r2SCAN+rVV10 predicts that Au1 In1 O2 in R-3m (remark: with spin-orbit coupling) has a decomposition energy (negative if stable) of 54 meV atom⁻¹.
DFT (r2SCAN) predicts that Hg1 K3 Pd8 in Cm (remark: with spin-orbit coupling) has a decomposition energy (negative if stable) of 51 meV atom⁻¹.